Relaxed structures from a DFT study of interstitial Li at the Ga core of the perfect 60° dislocation in GaAs (F-43m)

They can include metastable forms and reference structures, such as a clean host or a free molecule. Learned potentials proposed many of the starting structures, and made any amorphous part.

The defect in the dipole's cell (As288Ga288Li, charge +1), relaxed in r2SCAN:
577
Lattice="18.9511 -19.7375 -0.8986 22.6495 19.7375 0.508 0 0 16.0337" pbc="T T T"
As 24.832 -0.433 -0.241
As 23.016 -3.708 0.012
Ga 18.335 -2.88 -0.001
Ga 25.319 -2.871 0.018
Ga 23.181 -6.173 0.143
As 16.1 -3.754 0.087
As 20.645 -16.86 0.213
Ga 23.027 -16.027 0.209
As 23.19 -13.56 0.238
As 25.606 -10.278 0.233
Ga 20.93 -9.452 0.225
As 20.875 -6.991 0.164
As 27.956 -6.927 0.21
Ga 16.269 -6.194 0.225
As 30.339 -3.445 0.199
Ga 16.131 -16.03 0.275
As 16.279 -13.578 0.331
Ga 25.554 -12.771 0.254
Ga 18.584 -12.738 0.269
As 18.626 -10.283 0.269
Ga 27.951 -9.45 0.273
Ga 30.294 -6.006 0.28
Ga 14.071 -9.476 0.39
As 14.013 -7.056 0.394
Ga 11.644 -3.017 0.42
As 11.137 -0.643 0.388
As 11.786 -10.284 0.516
Ga 32.876 -2.74 0.508
Ga 9.475 -6.367 0.625
As 7.161 -7.045 0.73
As 9.47 -3.986 0.749
As 40.42 -0.435 0.667
Ga 35.923 0.452 0.708
As 33.515 -0.323 0.76
As 36.467 2.872 0.846
Ga 5.168 -2.856 0.88
Ga 32.137 3.979 1.015
Ga 34.446 7.05 0.967
As 5.706 -0.441 1.077
Ga 8.133 0.328 1.071
Ga 1.196 0.444 1.05
As 8.822 2.74 1.141
As 29.901 3.109 1.134
As 32.132 6.365 1.066
Ga 29.813 10.287 1.17
Ga 11.356 3.443 1.266
As 11.314 5.996 1.252
Ga 13.649 6.914 1.328
Ga 27.554 7.092 1.253
As 13.657 9.437 1.279
As 27.519 9.507 1.265
Ga 25.329 13.591 1.345
Ga 25.438 3.748 1.412
As 18.403 6.151 1.408
As 25.311 6.192 1.354
Ga 20.707 6.982 1.404
As 20.667 9.444 1.378
Ga 16.001 10.263 1.352
Ga 22.971 10.283 1.354
As 23.025 12.739 1.384
As 16.063 12.753 1.361
Ga 18.424 13.554 1.401
As 25.5 16.042 1.424
As 14.445 -0.546 1.544
As 16.251 2.832 1.461
As 23.207 2.861 1.501
Ga 18.551 3.685 1.49
As 18.622 16.019 1.467
Ga 20.998 16.865 1.471
As 21.367 -0.441 1.744
Ga 16.673 0.384 1.666
Ga 23.621 0.424 1.725
As 28.277 -0.359 1.773
As 19.519 -3.717 2.025
Ga 21.793 -2.882 1.986
As 26.602 -3.66 2.063
Ga 14.932 -2.93 2.073
Ga 28.943 -2.777 2.125
Ga 30.271 0.904 2.069
Ga 19.541 -16.021 2.227
Ga 22.042 -12.735 2.244
As 22.093 -10.269 2.231
Ga 24.423 -9.457 2.227
As 17.422 -7.013 2.229
As 24.388 -6.98 2.163
Ga 19.699 -6.171 2.16
Ga 26.712 -6.143 2.189
As 17.204 -16.881 2.265
As 19.712 -13.563 2.266
Ga 15.185 -12.725 2.35
As 29.117 -10.324 2.295
Ga 17.486 -9.458 2.279
As 31.475 -6.894 2.311
As 15.201 -10.292 2.378
Ga 12.871 -6.263 2.416
As 12.749 -3.851 2.403
Ga 10.64 -9.517 2.543
Ga 33.851 -6.128 2.458
As 34.013 -3.641 2.514
As 10.614 -7.12 2.602
Ga 36.451 -2.862 2.576
As 36.972 -0.433 2.697
Ga 39.356 0.424 2.685
Ga 6.072 -6.205 2.759
Ga 8.459 -3.095 2.795
Ga 32.573 0.739 2.797
As 6.156 -3.775 2.859
Ga 35.466 3.796 2.868
As 35.542 6.216 2.948
As 2.266 -0.414 3.05
As 33.173 3.092 2.985
As 9.047 -0.729 3.098
Ga 4.647 0.436 3.079
As 5.204 2.862 3.11
Ga 7.653 3.616 3.139
Ga 30.996 7.122 3.093
Ga 28.755 3.905 3.163
As 7.759 6.109 3.163
As 28.719 6.312 3.228
Ga 10.138 6.882 3.235
As 30.964 9.521 3.15
As 12.667 2.701 3.308
Ga 12.485 10.309 3.26
Ga 26.389 10.313 3.285
As 26.423 12.747 3.333
Ga 13.145 0.231 3.426
As 26.594 2.915 3.419
Ga 14.986 3.631 3.423
As 14.877 6.118 3.355
As 21.88 6.161 3.413
Ga 17.204 6.962 3.399
Ga 24.156 7.01 3.362
As 17.178 9.441 3.364
As 24.11 9.459 3.35
Ga 19.506 10.262 3.383
As 19.569 12.729 3.402
Ga 21.899 13.565 3.398
Ga 24.431 16.891 3.444
As 19.763 2.857 3.518
Ga 22.034 3.705 3.49
As 22.095 16.023 3.466
As 17.899 -0.448 3.717
Ga 20.158 0.411 3.708
Ga 27.034 0.5 3.717
As 24.819 -0.435 3.775
As 23.012 -3.711 4.02
Ga 18.335 -2.881 4.006
Ga 25.314 -2.872 4.02
As 16.1 -3.755 4.095
As 20.646 -16.86 4.223
Ga 23.027 -16.027 4.218
As 23.19 -13.56 4.247
As 25.606 -10.278 4.241
Ga 20.928 -9.454 4.233
As 20.873 -6.993 4.173
As 27.956 -6.926 4.215
Ga 16.269 -6.194 4.233
Ga 23.178 -6.175 4.15
As 30.334 -3.44 4.196
Ga 16.127 -16.031 4.281
As 16.278 -13.579 4.339
Ga 25.554 -12.77 4.262
Ga 18.583 -12.739 4.277
As 18.624 -10.285 4.278
Ga 27.951 -9.448 4.28
Ga 30.295 -6 4.281
Ga 14.071 -9.477 4.398
As 14.012 -7.056 4.402
Ga 11.644 -3.018 4.429
As 11.137 -0.643 4.396
As 11.786 -10.285 4.524
Ga 32.87 -2.739 4.508
Ga 9.474 -6.368 4.633
As 7.161 -7.047 4.738
As 40.425 -0.436 4.679
Ga 35.913 0.45 4.709
As 9.47 -3.987 4.757
As 33.498 -0.317 4.754
Ga 5.168 -2.856 4.889
As 36.463 2.871 4.85
Ga 32.138 3.978 5.019
Ga 34.447 7.049 4.973
As 5.705 -0.44 5.085
Ga 8.132 0.328 5.079
Ga 1.198 0.443 5.061
As 8.822 2.74 5.149
As 29.904 3.111 5.146
As 32.133 6.364 5.072
Ga 27.56 7.078 5.25
Ga 29.813 10.285 5.176
Ga 11.356 3.444 5.274
As 11.314 5.996 5.259
Ga 13.649 6.916 5.335
As 13.656 9.439 5.284
As 27.522 9.497 5.269
Ga 25.438 3.748 5.415
As 18.403 6.15 5.416
As 25.312 6.191 5.362
Ga 20.707 6.982 5.412
As 20.667 9.444 5.387
Ga 15.999 10.267 5.359
Ga 22.97 10.283 5.362
As 23.025 12.739 5.393
As 16.061 12.757 5.366
Ga 18.422 13.555 5.409
Ga 25.329 13.592 5.354
As 25.5 16.042 5.433
As 16.251 2.831 5.47
As 23.207 2.861 5.509
Ga 18.552 3.684 5.498
As 18.618 16.02 5.473
Ga 20.995 16.865 5.48
As 14.446 -0.546 5.552
Ga 16.675 0.383 5.675
Ga 23.611 0.423 5.732
As 21.359 -0.443 5.755
As 28.273 -0.361 5.769
As 19.517 -3.718 6.033
Ga 21.79 -2.883 5.992
As 26.598 -3.662 6.067
Ga 14.932 -2.93 6.082
Ga 28.938 -2.777 6.12
Ga 30.263 0.905 6.067
Ga 19.539 -16.021 6.235
As 22.092 -10.27 6.239
Ga 24.422 -9.458 6.234
As 17.421 -7.014 6.238
As 24.386 -6.981 6.17
Ga 19.698 -6.172 6.169
Ga 26.711 -6.144 6.192
As 17.2 -16.881 6.272
As 19.71 -13.564 6.274
Ga 22.041 -12.736 6.252
As 29.117 -10.325 6.302
Ga 17.485 -9.459 6.287
As 31.474 -6.894 6.314
Ga 15.184 -12.725 6.357
As 15.2 -10.292 6.387
Ga 12.871 -6.263 6.424
As 12.749 -3.851 6.412
Ga 33.85 -6.127 6.465
As 34.01 -3.639 6.518
Ga 10.64 -9.517 6.551
As 10.614 -7.12 6.61
Ga 36.449 -2.862 6.583
As 36.966 -0.432 6.701
Ga 39.352 0.425 6.691
Ga 6.073 -6.206 6.766
Ga 8.459 -3.096 6.803
Ga 32.563 0.737 6.795
As 6.157 -3.776 6.867
Ga 35.466 3.796 6.872
As 33.174 3.088 6.99
As 35.541 6.216 6.955
As 9.047 -0.729 7.105
As 2.266 -0.414 7.061
Ga 4.647 0.436 7.089
As 5.205 2.862 7.118
Ga 7.653 3.616 7.148
Ga 30.996 7.123 7.097
Ga 28.752 3.91 7.158
As 7.759 6.108 7.172
As 28.718 6.315 7.238
Ga 10.138 6.882 7.243
As 30.964 9.522 7.158
As 12.667 2.701 7.316
Ga 12.484 10.309 7.266
Ga 26.392 10.308 7.289
As 26.424 12.742 7.34
Ga 13.145 0.231 7.434
As 26.593 2.917 7.426
Ga 14.986 3.631 7.431
As 14.877 6.118 7.362
As 21.881 6.161 7.421
Ga 17.204 6.962 7.406
Ga 24.157 7.011 7.37
As 17.178 9.44 7.371
As 24.111 9.458 7.358
Ga 19.506 10.262 7.391
As 19.569 12.729 7.41
Ga 21.899 13.565 7.407
As 19.763 2.857 7.528
Ga 22.034 3.706 7.498
As 22.094 16.023 7.473
Ga 24.43 16.891 7.453
As 17.898 -0.447 7.728
Ga 20.156 0.411 7.719
Ga 27.024 0.501 7.702
As 24.814 -0.436 7.783
As 23.008 -3.712 8.027
Ga 18.335 -2.881 8.016
Ga 25.308 -2.873 8.019
As 16.1 -3.754 8.104
As 20.645 -16.86 8.231
Ga 23.027 -16.027 8.226
As 25.605 -10.28 8.248
Ga 20.928 -9.454 8.241
As 20.873 -6.994 8.181
As 27.954 -6.929 8.22
Ga 16.269 -6.193 8.242
Ga 23.178 -6.176 8.157
As 30.331 -3.447 8.196
Ga 16.127 -16.03 8.289
As 16.277 -13.578 8.347
As 23.189 -13.56 8.255
Ga 25.553 -12.772 8.27
Ga 18.582 -12.739 8.286
As 18.624 -10.285 8.286
Ga 27.951 -9.451 8.287
Ga 30.292 -6.007 8.283
Ga 14.073 -9.475 8.406
As 14.013 -7.055 8.41
Ga 11.644 -3.018 8.437
As 11.137 -0.643 8.404
As 11.788 -10.281 8.532
Ga 32.866 -2.745 8.512
Ga 9.474 -6.368 8.642
As 7.161 -7.047 8.746
As 40.418 -0.435 8.689
Ga 35.915 0.454 8.712
As 9.47 -3.986 8.765
As 33.497 -0.32 8.752
Ga 5.168 -2.857 8.896
As 36.46 2.873 8.859
Ga 32.154 3.991 9.02
Ga 34.451 7.053 8.98
As 5.707 -0.441 9.094
Ga 8.133 0.328 9.087
Ga 1.195 0.444 9.071
As 32.135 6.374 9.081
As 8.822 2.74 9.157
As 29.906 3.157 9.161
Ga 29.813 10.285 9.184
Ga 11.356 3.443 9.282
As 11.314 5.996 9.267
Ga 13.649 6.914 9.343
Ga 27.56 7.08 9.259
As 13.657 9.437 9.29
As 27.522 9.498 9.278
Ga 25.437 3.751 9.422
As 18.403 6.15 9.424
As 25.312 6.193 9.37
Ga 20.708 6.982 9.42
As 20.667 9.443 9.394
Ga 16 10.264 9.366
Ga 22.971 10.282 9.37
As 23.026 12.738 9.4
As 16.063 12.754 9.37
Ga 18.423 13.554 9.417
Ga 25.33 13.59 9.36
As 25.501 16.041 9.44
As 16.251 2.832 9.478
As 23.208 2.862 9.518
Ga 18.551 3.685 9.506
As 18.62 16.02 9.479
Ga 20.996 16.865 9.488
As 14.445 -0.546 9.561
Ga 16.673 0.384 9.684
Ga 23.617 0.425 9.746
As 21.364 -0.441 9.766
As 28.274 -0.359 9.776
As 19.519 -3.718 10.042
Ga 21.792 -2.882 10.002
Ga 30.255 0.951 10.003
As 26.582 -3.666 10.074
Ga 14.932 -2.93 10.091
Ga 28.913 -2.8 10.1
Ga 19.541 -16.02 10.243
As 22.092 -10.27 10.248
Ga 24.422 -9.459 10.242
As 17.422 -7.013 10.247
As 24.386 -6.982 10.179
Ga 19.699 -6.172 10.177
Ga 26.711 -6.149 10.197
As 17.201 -16.881 10.28
As 19.71 -13.563 10.282
Ga 22.041 -12.735 10.26
As 29.116 -10.327 10.31
Ga 17.485 -9.459 10.295
As 31.481 -6.901 10.312
Ga 15.184 -12.726 10.366
As 15.2 -10.293 10.395
Ga 12.871 -6.262 10.432
As 12.749 -3.85 10.42
Ga 33.858 -6.138 10.472
As 34.02 -3.649 10.514
Ga 10.641 -9.516 10.56
As 10.614 -7.119 10.619
Ga 36.457 -2.866 10.591
As 36.951 -0.431 10.712
Ga 39.348 0.426 10.704
Ga 6.073 -6.205 10.774
Ga 8.46 -3.095 10.812
Ga 32.58 0.762 10.776
As 6.157 -3.775 10.875
Ga 35.465 3.795 10.882
As 33.162 3.104 11.008
As 35.539 6.215 10.964
As 9.047 -0.729 11.114
As 2.268 -0.415 11.067
Ga 4.648 0.435 11.096
As 5.205 2.862 11.127
Ga 30.998 7.125 11.11
Ga 7.653 3.615 11.156
Ga 28.748 3.917 11.195
As 7.759 6.108 11.18
As 28.719 6.321 11.249
As 30.965 9.524 11.167
As 12.667 2.701 11.325
Ga 10.138 6.879 11.251
Ga 12.486 10.3 11.274
Ga 26.391 10.311 11.297
As 26.424 12.745 11.347
Ga 13.145 0.231 11.443
As 26.591 2.923 11.435
Ga 14.986 3.631 11.439
As 14.877 6.118 11.371
As 21.88 6.161 11.429
Ga 17.204 6.962 11.415
Ga 24.157 7.01 11.379
As 17.178 9.44 11.379
As 24.111 9.458 11.367
Ga 19.507 10.261 11.399
As 19.571 12.727 11.417
Ga 21.9 13.564 11.414
As 19.764 2.857 11.536
Ga 22.034 3.707 11.507
As 22.096 16.022 11.48
Ga 24.432 16.89 11.46
As 17.899 -0.447 11.736
Ga 20.156 0.411 11.728
Ga 27.041 0.516 11.731
As 24.83 -0.431 11.795
As 23.014 -3.709 12.038
Ga 18.336 -2.88 12.024
Ga 25.314 -2.867 12.039
As 16.101 -3.754 12.113
Li 30.62 -0.892 12.121
As 20.646 -16.86 12.239
Ga 23.027 -16.027 12.235
Ga 20.929 -9.453 12.25
As 20.875 -6.992 12.19
As 27.946 -6.933 12.232
Ga 23.181 -6.173 12.168
As 30.32 -3.48 12.212
Ga 16.132 -16.029 12.297
As 23.189 -13.56 12.264
Ga 25.553 -12.773 12.279
Ga 18.583 -12.738 12.294
As 18.625 -10.283 12.295
As 25.604 -10.28 12.258
Ga 27.95 -9.458 12.297
Ga 16.27 -6.193 12.251
Ga 30.298 -6.078 12.298
As 16.277 -13.576 12.356
Ga 14.073 -9.475 12.415
As 14.013 -7.055 12.419
Ga 11.644 -3.017 12.446
As 11.137 -0.643 12.412
As 11.788 -10.281 12.541
Ga 32.929 -2.789 12.536
Ga 9.475 -6.367 12.65
As 40.423 -0.437 12.694
Ga 35.916 0.463 12.729
As 7.161 -7.045 12.754
As 9.47 -3.986 12.774
As 33.435 -0.323 12.779
Ga 5.168 -2.857 12.905
As 36.46 2.879 12.869
Ga 34.45 7.053 12.991
As 5.706 -0.441 13.102
Ga 8.133 0.328 13.096
Ga 1.199 0.443 13.077
Ga 32.137 3.989 13.053
As 32.135 6.373 13.092
As 8.822 2.74 13.166
As 29.895 3.148 13.192
Ga 29.814 10.287 13.194
Ga 11.356 3.443 13.291
As 11.314 5.995 13.276
Ga 27.556 7.088 13.269
As 13.657 9.437 13.301
As 27.52 9.504 13.285
Ga 25.437 3.75 13.438
As 18.403 6.151 13.433
As 25.312 6.192 13.38
Ga 13.649 6.913 13.352
Ga 20.708 6.982 13.429
As 20.667 9.443 13.403
Ga 16.001 10.261 13.375
Ga 22.971 10.282 13.379
As 23.026 12.738 13.409
As 16.065 12.752 13.382
Ga 18.426 13.552 13.425
Ga 25.33 13.59 13.369
As 25.501 16.041 13.449
As 16.251 2.832 13.487
As 23.207 2.863 13.527
Ga 18.551 3.685 13.515
As 18.622 16.018 13.488
Ga 20.999 16.864 13.495
As 14.445 -0.546 13.569
Ga 16.673 0.384 13.692
As 21.365 -0.441 13.773
As 28.325 -0.342 13.786
Ga 23.617 0.426 13.752
Ga 21.793 -2.881 14.012
As 19.52 -3.717 14.051
As 26.599 -3.656 14.088
Ga 14.933 -2.929 14.099
As 24.39 -6.977 14.188
Ga 19.7 -6.171 14.186
Ga 26.716 -6.142 14.218
Ga 28.942 -2.798 14.175
As 17.201 -16.88 14.289
Ga 19.541 -16.02 14.251
As 19.711 -13.562 14.291
Ga 22.042 -12.734 14.269
As 22.094 -10.268 14.256
As 29.116 -10.327 14.321
Ga 17.487 -9.457 14.304
Ga 24.424 -9.456 14.252
As 17.423 -7.012 14.255
As 31.479 -6.9 14.345
Ga 30.227 1.035 14.295
Ga 15.187 -12.722 14.376
As 15.202 -10.29 14.404
Ga 12.872 -6.261 14.441
As 12.75 -3.85 14.429
Ga 33.859 -6.14 14.483
Ga 10.642 -9.514 14.569
As 10.615 -7.118 14.627
As 34.028 -3.652 14.557
Ga 36.463 -2.866 14.601
As 36.957 -0.432 14.719
Ga 39.352 0.427 14.704
Ga 6.073 -6.205 14.783
Ga 8.459 -3.095 14.82
As 6.156 -3.775 14.884
Ga 32.566 0.756 14.869
Ga 35.478 3.803 14.898
As 33.185 3.103 15.015
As 35.544 6.222 14.975
As 9.047 -0.729 15.122
As 2.267 -0.415 15.075
Ga 4.648 0.435 15.104
As 5.205 2.862 15.135
Ga 30.999 7.13 15.121
Ga 7.653 3.615 15.165
Ga 28.743 3.952 15.204
As 7.759 6.108 15.189
As 30.966 9.528 15.176
As 12.666 2.701 15.333
As 28.713 6.347 15.264
Ga 10.138 6.879 15.26
Ga 12.486 10.299 15.287
Ga 26.39 10.311 15.308
As 26.598 2.921 15.446
Ga 14.986 3.631 15.448
As 14.877 6.118 15.38
As 21.88 6.161 15.438
Ga 17.204 6.962 15.424
Ga 24.157 7.011 15.388
As 17.178 9.44 15.389
As 24.11 9.459 15.376
Ga 19.507 10.261 15.408
As 19.571 12.728 15.427
As 26.423 12.745 15.357
Ga 21.9 13.564 15.423
Ga 13.145 0.231 15.451
As 19.763 2.857 15.544
Ga 22.034 3.706 15.516
As 22.095 16.022 15.49
Ga 24.432 16.89 15.469
As 17.899 -0.447 15.744
Ga 20.157 0.411 15.735
Ga 27.048 0.508 15.763
